1. a shorted capacitor of wurtzite Ga0.67Sc0.33N (0001) between N-ended ZrN(111) electrodes, 8 cation planes thick, ordered alloy with zigzag chains of the rarer cation, rock-salt ZrN strained to fit the film, abrupt single-domain model: r²SCAN+rVV10 (remark: not checked against measurements) average out-of-plane polar cation–anion displacement in the bulk 0.58 Å